{"compound": "Hg2PBr", "space_group": "R-3m", "method": "r²SCAN", "volume per atom [Å³/atom]": 24.3}
{"compound": "Y2Sc5N7 (yttrium scandium nitride)", "space_group": "R-3m, No. 166", "system": "ε_biax = -1.5% in the (0001) plane", "method": "r²SCAN", "volume per atom [Å³/atom]": 12.1}